compound	system	functional	remark	lower limit of log10 of the uptake rate on Cu(111) over that on fluorinated Si3N4 (250 °C)	lower limit of log10 of the uptake rate on Cu(111) over that on fluorinated Si3N4 (350 °C)	upper limit of log10 of the uptake rate on Cu(111) over that on fluorinated Si3N4 (250 °C)	upper limit of log10 of the uptake rate on Cu(111) over that on fluorinated Si3N4 (350 °C)
bare Cu(111) vs. amorphous Si3N4 with 4.3 F and 4.3 NH per nm²	initial uptake of tetrakis(tert-butoxo)hafnium with no inhibitor, precursor gas at 10 Pa	transition-state theory on optB88-vdW//r2SCAN+rVV10 (no better than guessing on published processes)	r2SCAN+rVV10 missed its lab check on sticking probabilities; first steps on ideal surfaces, not a film's selectivity; one patch of a glass that a learned potential made; the limits are for a further step that takes 1 s or no time; the slab has a lower form; this approach missed its lab check on selectivity	-3.0	-4.2	0.0	0.2